Calculated properties

Calculations on Cu3AuAg2Zn8 (Pm, no. 6) with WC (remark: doubtful: the cell's symmetry or starting geometry may have kept it from a lower structure) yield a DOS within ~0.4 eV of EF of 0.248 states/eV per atom.
Calculations on W2Mn4GeSi (P4/mmm, no. 123) with HSE yield a theoretical VBM–CBM gap of 0.00 eV.